Computed values

We ran r²SCAN+rVV10 on VIn₂Te₄ (P-3m1, No. 164) (600 K) and found that its v_median of heat carriers along the axis of largest κ is 1.3 km s⁻¹ and its τ_median of heat carriers along the axis of largest κ is 16 ps.

When Al(SO4)F (C2/c) (at 600 K) is calculated with DFT-r2SCAN, the 3rd-order/2nd-order force ratio in percent for thermal displacements with classical statistics is 17, the Γ_4ph as a percentage of Γ_total for heat-carrying phonons is 31 and the tunnelling contribution as a percentage of thermal conductivity is 19.

When Ag2Mn(BO3)2 (R-3) is calculated with r²SCAN+U, the square root of the c-axis mean-square displacement (MSD) of Ag at 298 K is 0.102 Å, the Ag RMS displacement ⊥ c at 298 K is 0.108 Å, the square root of the c-axis mean-square displacement (MSD) of Mn at 298 K is 0.075 Å, the Mn RMS displacement ⊥ c at 298 K is 0.059 Å, the square root of the c-axis mean-square displacement (MSD) of B at 298 K is 0.086 Å and the B RMS displacement ⊥ c at 298 K is 0.069 Å.

When holes in AuKSe (Cmcm, No. 63) is calculated with r²SCAN + spin-orbit coupling, the thermopower at 300 K for a doping level of 1e+18 cm⁻³ is 496 μV/K, the thermopower at 300 K for a doping level of 1e+19 cm⁻³ is 302 μV/K, the thermopower at 300 K for a doping level of 1e+20 cm⁻³ is 137 μV/K and the thermopower at 300 K for a doping level of 1e+21 cm⁻³ is 74 μV/K.

When conduction-band electrons in 2H-Ge is calculated with HSE06 + spin-orbit coupling, the thermopower at 300 K for a doping level of 1e+18 cm⁻³ is -296 μV/K, the thermopower at 300 K for a doping level of 1e+19 cm⁻³ is -110 μV/K, the thermopower at 300 K for a doping level of 1e+20 cm⁻³ is -90 μV/K and the thermopower at 300 K for a doping level of 1e+21 cm⁻³ is -39 μV/K.

We ran DFT-r2SCAN on LaSb3O9 (Cmcm) (at 600 K) and found that its 3rd-order/2nd-order force ratio in percent for thermal displacements with classical statistics is 18, its Γ_4ph as a percentage of Γ_total for heat-carrying phonons is 11 and its tunnelling contribution as a percentage of thermal conductivity is 16.

We ran r²SCAN+U on PdFeSr₂O₆ (R-3, No. 148) and found that its mean vibrational frequency is 285 1/cm, its Debye temperature from the first moment of the phonon density of states is 547 K, its largest phonon DOS gap is 80 1/cm, its vibrational energy at 0 K is 53.0 meV/atom and its specific heat capacity at constant volume cV (T = 298 K) is 0.480 kJ/(kg K).

We ran DFT-r2SCAN on SnHg₂SiP₄ (I-4, No. 82) and found that its centre wavenumber of the strongest Raman band is 302 1/cm, its area % of the strongest Raman peak is 32, its scattering efficiency of the strongest Raman line is 7000 ×10⁻⁹ per cm per sr, its sum of the scattering efficiencies of all Raman lines is 22000 ×10⁻⁹ per cm per sr and its average electronic contribution to the dielectric constant is 13.20.